Computed values

Fe at the coincidence boundary between Mo (001) and TiN (001), Γ = 1/0.79 atoms/nm², 8:9 interface supercell, twisted by 45°, TiN lattice strained -0.7% and -0.7% | r2SCAN (remark: not checked against measurements; an idealized interface, with no sites tried inside the TiN) | E$_{seg}$,FS (solute, bulk Mo substitutional site to TiN fracture surface, negative if bound) 1.79 eV
Ag at the coincidence interface of Mo(110) with two sheets of graphene, one solute atom per 1.12 nm², matched at 16:22 surface cells, rotated by 6.2°, graphene strained by -0.1% and -2.6% | r2SCAN+rVV10 (remark: not checked against measurements; an idealized interface, with no sites tried inside the graphene) | free-surface segregation energy of a solute from a substitutional site in bulk Mo to the Mo fracture surface (negative if bound) -1.88 eV
Mg at the coincidence-site interface formed by Mo(110) and wurtzite-type AlN(000$\bar{1}$) with N termination, Γ = 1/0.84 atoms/nm², 6:5 interface supercell, twisted by 19.5°, AlN lattice strained 1.4% and -0.6% | r2SCAN (remark: not checked against measurements; an idealized interface, with no sites tried inside the AlN; includes a transfer of charge that parted faces wouldn't have) | E$_{seg}$,FS (solute, bulk Mo substitutional site to AlN fracture surface, negative if bound) -4.64 eV